First-principles data

Compound & Space group & Case & Theory & Remark & Result \\
\hline
W & Im-3m & Sn on W's site at the 1/2⟨111⟩ edge dislocation, Burgers vector 1/2⟨111⟩, line along ⟨112⟩, glide plane (110), one defect per 7.7 Å of line & RPBE on PBEsol geometries & the same calculation in r2SCAN missed its lab check & binding energy to the dislocation (positive if they attract) 1.64 eV \\
GaAs (gallium arsenide) & F-43m & S substituting for As at the Ga core of a 30° Shockley partial, Burgers vector 1/6⟨112⟩, line along ⟨110⟩, glide plane (111), core structure: glide set, with its core atoms paired along the line, one defect per 16.0 Å of line & HSE06 on r²SCAN geometries & the same calculation in r2SCAN missed its lab check in Si; includes the potential of a charged line, which depends on the cell & binding energy to the dislocation (positive if they attract, Fermi level 0.42 eV above the valence band) 0.47 eV; binding energy to the dislocation (positive if they attract, Fermi level 1.27 eV above the valence band) 0.47 eV \\
Rh (rhodium metal) & Fm-3m & substitutional Ar on the Rh site at the 1/2⟨110⟩ 60° dislocation, slip vector 1/2⟨110⟩ on (111), line sense along ⟨110⟩, one defect per 8.0 Å of dislocation length & DFT (PBEsol) & the same calculation in r2SCAN missed its lab check in other metals & binding energy to the dislocation (positive if they attract) 1.33 eV \\
Si (silicon) & Fd-3m & W interstitial at the 30° Shockley partial dislocation, Burgers vector 1/6⟨112⟩, line along ⟨110⟩, glide plane (111), core structure: glide set, with its core atoms paired along the line, one defect per 15.4 Å of line & r2SCAN meta-GGA & this method missed its lab check & binding energy to the dislocation (positive if they attract, charge 0) 0.11 eV; binding energy to the dislocation (positive if they attract, charge +1) 0.18 eV \\
Cu (copper) & Fm-3m & substitutional Ga on the Cu site at the 1/2⟨110⟩ 60° dislocation, slip vector 1/2⟨110⟩ on (111), line sense along ⟨110⟩, one defect per 7.6 Å of dislocation length & r²SCAN on PBEsol geometries & this method missed its lab check & binding energy to the dislocation (positive if they attract) 0.11 eV \\
GaN & P63mc & Mg on Ga's site at the threading screw (c-type) dislocation, Burgers vector [0001], line along [0001], lowest core structure found, one defect per 10.4 Å of line & HSE06 on r²SCAN geometries & the same calculation in r2SCAN missed its lab check in Si & binding energy to the dislocation (positive if they attract, Fermi level at mid-gap, charge 0 at the core and -1 in the bulk) 0.83 eV; binding energy to the dislocation (positive if they attract, charge 0) 2.33 eV; binding energy to the dislocation (positive if they attract, charge -1) 0.73 eV \\
C (carbon) & Fd-3m & substitutional Sn on the C site at a perfect 60° dislocation, Burgers vector 1/2⟨110⟩, line along ⟨110⟩, glide plane (111), core structure: glide set, with a 5/7 ring and its core atoms paired along the line, one defect per 10.1 Å of line & HSE06 on r²SCAN geometries & the same calculation in r2SCAN missed its lab check in Si & binding energy to the dislocation (positive if they attract, Fermi level 0.05 eV above the valence band) 7.76 eV; binding energy to the dislocation (positive if they attract, Fermi level 4.3 eV above the valence band) 9.22 eV \\
Ta (tantalum) & Im-3m & phosphorus replacing tantalum at the pure screw (1/2)⟨111⟩ dislocation, Burgers vector b = 1/2⟨111⟩, ξ = ⟨111⟩, linear defect density of 1 per 8.5 Å & DFT (PBEsol) & the same calculation in r2SCAN missed its lab check & binding energy to the dislocation (positive if they attract) 0.87 eV \\
InP (indium phosphide) & F-43m & Si_In at the In core of the 90° Shockley partial dislocation, Burgers vector 1/6⟨112⟩, line along ⟨110⟩, glide plane (111), core structure: glide set, with the double-period reconstruction, one defect per 16.7 Å of line & dielectric-dependent r²SCAN hybrid on r²SCAN geometries & the same calculation in r2SCAN missed its lab check in Si; includes the potential of a charged line, which depends on the cell & binding energy to the dislocation (positive if they attract, charge +1) 0.71 eV \\
Ir (iridium) & Fm-3m & Hf_Ir at the 1/2⟨110⟩ edge dislocation, slip vector 1/2⟨110⟩ on (111), line sense along ⟨112⟩, one defect per 9.4 Å of dislocation length & RPBE on PBEsol geometries & the same calculation in r2SCAN missed its lab check in other metals & binding energy to the dislocation (positive if they attract) 0.98 eV \\
SiC (silicon carbide) & P63mc & In_Si at the Si core of the basal-plane 30° Shockley partial dislocation, 4H polytype, Burgers vector 1/3⟨1-100⟩, line along ⟨11-20⟩, glide plane (0001), core structure: glide set, with its core atoms paired along the line, one defect per 12.3 Å of line & dielectric-dependent r²SCAN hybrid on r²SCAN geometries & the same calculation in r2SCAN missed its lab check in Si & binding energy to the dislocation (positive if they attract, charge -1) 0.78 eV \\
Ru (ruthenium) & P63/mmc & F interstitial at the 1/3⟨11-20⟩{1-100} edge dislocation, b = 1/3⟨11-20⟩, line direction [0001], slip plane (1-100), one defect per 8.5 Å of dislocation line & r²SCAN on PBEsol geometries & this method missed its lab check in other metals & binding energy to the dislocation (positive if they attract) 3.79 eV \\
Mo & Im-3m & In on Mo's site at the 1/2⟨111⟩ edge dislocation, Burgers vector 1/2⟨111⟩, line along ⟨112⟩, glide plane (110), one defect per 7.7 Å of line & RPBE on PBEsol geometries & the same calculation in r2SCAN missed its lab check in other metals & binding energy to the dislocation (positive if they attract) 1.12 eV \\
Ge (germanium) & Fd-3m & substitutional Co on the Ge site at the 90° Shockley partial dislocation, Burgers vector 1/6⟨112⟩, line along ⟨110⟩, glide plane (111), core structure: glide set, with the double-period reconstruction, one defect per 16.1 Å of line & HSE06 on r²SCAN geometries & the same calculation in r2SCAN missed its lab check in Si; an electronic state is unsure & binding energy to the dislocation (positive if they attract, Fermi level at mid-gap, charge -1 at the core and -2 in the bulk) 0.80 eV; binding energy to the dislocation (positive if they attract, charge -1) 0.94 eV; binding energy to the dislocation (positive if they attract, charge -2) 0.51 eV \\
Ti & P63/mmc & Zn on Ti's site at the prismatic ⟨a⟩ edge dislocation, Burgers vector 1/3⟨11-20⟩, line along [0001], glide plane (1-100), one defect per 9.2 Å of line & RPBE on PBEsol geometries & the same calculation in r2SCAN missed its lab check in other metals & binding energy to the dislocation (positive if they attract) 0.38 eV \\
Co (cobalt) & P63/mmc & Pd_Co at an edge ⟨a⟩ dislocation with a prismatic glide plane, b = 1/3⟨11-20⟩, line direction [0001], slip plane (1-100), one defect per 8.2 Å of dislocation line & r²SCAN on RPBE geometries & this method missed its lab check in other metals; this method wrongly puts fcc cobalt below hcp & binding energy to the dislocation (positive if they attract) 1.00 eV \\